Simulation summary

WGe₂ (I4/mmm) by PBE -> mean atomic volume 15.4 Å³ per atom
ZnMgSr₂F₈ (P4/mmm), 1:1 superlattice by PBEsol -> mean atomic volume 13.0 Å³ per atom